fluorinated monoclinic HfO2(-111), with 18.3 F per nm², surface Hf atom (bonded to 7 O and F; 5.5 Å below the adsorbate-free surface's top heavy atom) beside intact adsorbed InMe3, coverage 0.76 per nm² by r2SCAN ΔSCF on r2SCAN+rVV10 geometries (remark: its lab check passed, but had no case like this; the surface is metastable, as it has a lower form; partly dissociated, with a bond stretched by over 18%; at best metastable, as a reacted form is lower; a bond of the surface opens; less sure for a transition metal in a compound) → XPS chemical shift of Hf 4f7/2 from the substrate component 0.05 eV, Hf 4f7/2 core-level shift excluding final-state screening, relative to the same line of the substrate 0.08 eV, relaxation contribution to the Hf 4f7/2 chemical shift with respect to the substrate peak -0.03 eV
α-quartz SiO2(0001) with 9.7 geminal silanols per nm², band of the bend of OH bonded to Si (3 modes per cell) at the reacting site before the step O-H* + SiMe3(NMe2) → O-SiMe3* + HNMe2, 1.4 nm² cell by DFT (PBEsol) (remark: such values missed their lab check in r2SCAN+rVV10) → intensity-weighted mean harmonic frequency 1052 cm^-1
Ru in P63/mmc, No. 194, ordered substitutional alloy with Al occupying 1/16 of the Ru sites, electrically neutral P-6m2 cell of Ru15Al, tensile test along [0001], fully relaxed apart from the imposed strain by r2SCAN meta-GGA (remark: run without spin, though a magnetic state lies lower at the highest stress) → length of the most stretched Ru–Ru bond at 0% tensile strain 2.636 Å, length of the most stretched Ru–Ru bond at 1% tensile strain 2.652 Å, length of the most stretched Ru–Ru bond at 2.5% tensile strain 2.678 Å, length of the most stretched Ru–Ru bond at 5% tensile strain 2.727 Å, length of the most stretched Ru–Ru bond at 7.5% tensile strain 2.785 Å, length of the most stretched Ru–Ru bond at 10% tensile strain 2.907 Å
rearranged form of amorphous Al2O3 with F, then modified (O replaced by 2 F: 1.8 per nm²), recoil ejection of AlF from the surface, kick away from the surface along its normal, on AlF as a whole, 1 Al-O and 3 Al-F anchoring bonds, Al 1.46 Å below the topmost atom, 1.11 nm² cell, 0 K by RPBE on r2SCAN geometries (remark: not checked against measurements; a learned potential made the glass) → rigid separation energy of neutral AlF from the surface (no atoms relaxed) 10.72 eV